Computed values

Task: estimate the hybrid DFT (HSE06) result for Mg on Ga's site next to Mg on Ga's site in zinc-blende GaAs in F-43m.
Answer: pairing energy for Mg_Ga′ + Mg_Ga′ -> (Mg_Ga–Mg_Ga)′′ (positive if bound) -0.28 eV

Task: estimate the PBE0 result for a S–F defect pair (S_O–Fᵢ) in monoclinic hafnium oxide in P2₁/c (remark: S_O–F_i(+6) can rearrange into a lower defect; S_O–F_i(+6) may not be converged; S_O–F_i can rearrange into a lower defect; the host may rearrange around S_O(+6); S_O(+6) may not be converged; the host may rearrange around F_i(0); F_i can rearrange into a lower defect).
Answer: pairing energy for S_O•••••• + Fᵢ× -> (S_O–Fᵢ)•••••• (positive if bound) 1.98 eV

Task: estimate the DFT (r2SCAN) result for a N–Na defect pair (N_O–Na_Sn) in tetragonal tin monoxide.
Answer: pairing energy for N_O′ + Na_Sn′ -> (N_O–Na_Sn)′′ (positive if bound) -0.77 eV

Q: What does hybrid DFT (HSE06) give for Sn on Ga's site next to a vacancy of Zn in InGaZnO4 in P2/m (an ordered alloy)?
A: The pairing energy for E_F at midgap (positive if bound) is 0.98 eV and the pairing energy for E_F at the CBM (positive if bound) is 0.98 eV.

Task: estimate the hybrid DFT (HSE06) result for an Y–Y defect pair (Y_Hf–Y_Zr) in HfZrO₄ (HZO) in Pc (ordered arrangement of the alloy atoms).
Answer: pairing energy for Y_Hf× + Y_Zr× -> (Y_Hf–Y_Zr)× (positive if bound) 0.53 eV and pairing energy for Y_Hf′ + Y_Zr′ -> (Y_Hf–Y_Zr)′′ (positive if bound) -0.12 eV

Q: What does DFT (r2SCAN) give for an Y–Y defect pair (Y_La–Y_La) in hexagonal lanthanum oxide in P3̄m1?
A: The pairing energy for Y_La× + Y_La× -> (Y_La–Y_La)× (positive if bound) is 0.03 eV.

Task: estimate the PBE0 result for a Mg–H defect pair (Mg_B–Hᵢ) in hexagonal boron nitride.
Answer: pairing energy for Mg_B× + Hᵢ• -> (Mg_B–Hᵢ)• (positive if bound) 2.34 eV, pairing energy for Mg_B′ + Hᵢ• -> (Mg_B–Hᵢ)× (positive if bound) 3.48 eV and pairing energy for Mg_B′ + Hᵢ′ -> (Mg_B–Hᵢ)′′ (positive if bound) -0.32 eV

Q: What does PBE0 give for a F–P defect pair (F_O–P_Si) in hafnon (hafnium silicate)?
A: The pairing energy for F_O• + P_Si• -> (F_O–P_Si)•• (positive if bound) is -1.22 eV.